Crystal  System  Theory  Remark  Stable charge state at the VBM of amorphous La₂O₃ [e]  q(EF = E_CBM), a-La₂O₃ [e]
an O vacancy with added S near the interface of amorphous La2O3 on amorphous SiO2  1.8 Å into the amorphous La2O3 from interface 1  HISS  one site in one model; shallow levels aren't counted; the passivant doesn't stay bonded at the defect; the defect moves or rebonds away from this site; includes a wider rearrangement of the stack; a more oxidized form may be more stable; its depth differs with its charge  6  0.00
an O vacancy near the interface of amorphous La2O3 on amorphous HfO2  4.3 Å into the amorphous HfO2 from interface 1, at a site bonded to 3 Hf  DFT (r2SCAN)  one site in one model; shallow levels aren't counted; a nearby site is lower; a lower state of another sort isn't counted; includes a wider rearrangement of the stack; a lower structure may be missing  2  0.00